DFT results

Within WC, TiTaRe2Mo4 (R-3m) is found to have a N(E) within ~0.2 eV of EF of 0.441 states/eV per atom.
Within HSE12s, Zr2TaCN (C2) (fixed Zr2VCN cell) is found to have a N(E) within ~0.2 eV of EF of 0.254 states/eV per atom.
Si3Ge2Sn (P3m1) (uniaxially strained by -2.4% along [0001], zero transverse strain) was studied in PBEsol+SOC, where its N(E) within ~0.2 eV of EF equals 0.085 states/eV per atom.
Ti2MoAlN2 (Imm2) (8 GPa) was studied in LDA, where its N(E) within ~0.2 eV of EF equals 0.623 states/eV per atom.
A15 V3Au was studied in BLYP, where its N(E) within ~0.2 eV of EF equals 1.888 states/eV per atom.
Within LDA, WRu3In2 (P4/mmm) is found to have a N(E) within ~0.2 eV of EF of 0.656 states/eV per atom.
Au (Fm-3m) (+3% uniaxial strain along [110]) was studied in r2SCAN, where its N(E) within ~0.2 eV of EF equals 0.270 states/eV per atom, its average band velocity magnitude at EF equals 14.27 10⁵ m/s, its polarization-averaged intraband plasma energy equals 9.130 eV, its ρ × λ (directional average) equals 8.551 10⁻¹⁶ Ω m² and its applied uniaxial stress (σ > 0 for tension) equals 1.974 GPa. In experiments on unstrained Au (Fm-3m), the plasma energy is 8.6 eV (Drude fit to optical data).
Within LDA, BaPdSiGe2 (I4mm) (+3% (100) biaxial strain, out-of-plane dimension fixed) is found to have a N(E) within ~0.2 eV of EF of 0.384 states/eV per atom, a strain energy Es of 20.90 meV per atom and an average in-plane stress (tensile positive) of 5.231 GPa.
Ta3W4Mo (Pmm2) was studied in r2SCAN, where its N(E) within ~0.2 eV of EF equals 0.771 states/eV per atom.
Ca2Si3 (C2/m) was studied in LDA (remark: doubtful), where its N(E) within ~0.2 eV of EF equals 0.395 states/eV per atom.
Within PBEsol, NbCo2Cu (P4/mmm) (fixed NbRh2Cu cell) is found to have a N(E) within ~0.2 eV of EF of 0.276 states/eV per atom, an average band velocity magnitude at EF of 3.347 10⁵ m/s and a largest local spin magnetic moment μ_spin of 0.000 μB.
Within r2SCAN, TaMo4N5 (Amm2) is found to have a N(E) within ~0.2 eV of EF of 0.480 states/eV per atom.
ScAgAu (I4mm) was studied in r2SCAN, where its N(E) within ~0.2 eV of EF equals 0.350 states/eV per atom and its average band velocity magnitude at EF equals 5.715 10⁵ m/s.
tantalum monosulfide (P6_3/mmc) was studied in LDA, where its N(E) within ~0.2 eV of EF equals 0.590 states/eV per atom and its average band velocity magnitude at EF equals 6.250 10⁵ m/s.
Pd2InSn (P4/mmm) (fixed Pd2InAl cell) was studied in LAK, where its N(E) within ~0.2 eV of EF equals 0.282 states/eV per atom.
SnCd4Se2Te3 (Cm) (on the lattice of SnGe4Se2Te3) was studied in r2SCAN, where its N(E) within ~0.2 eV of EF equals 0.131 states/eV per atom.